When an O atom (bonded to 2 In, 1 Ga and 1 Zn; to 2 In and 2 Zn without the defect; 2.02 Å from the defect) at an O vacancy holding one H (charge +1; as H on metal; the missing O was bonded to 2 In and 1 Ga; nearest metals In at 2.0 Å, Ga at 2.0 Å, In at 2.1 Å, Ga at 3.0 Å and In at 3.5 Å) in underdense amorphous InGaZnO4 of density 5.24 g/cm³ is calculated with DFT (r2SCAN) (remark: not checked against measurements; a learned potential made the glass; without the cell's charged background, about 0.2 eV higher per unit of positive charge; with the core hole its sign may differ), the initial-state O 1s binding energy relative to the average for oxygen in the defect-free film is 0.32 eV and the O 1s BE shift (initial state only, same atom, defective minus pristine) is 0.56 eV.